DFT results

r2SCAN predicts that Mg on C's site in 3C-SiC (F-43m) (charge +4, Mg relaxed off the site, like an interstitial beside a vacancy) has an off-center displacement of Mg of 1.34 Å.
r2SCAN predicts that Mg on B's site in BN (F-43m) (charge +1, 2 unpaired electrons) (remark: rough, as its spin state depends on the k-points) has an off-center displacement of Mg of 0.01 Å.
r2SCAN predicts that a Mg-for-B substitution in cubic boron monoarsenide (in the q = -1 charge state) has an off-center displacement of Mg of 0.00 Å.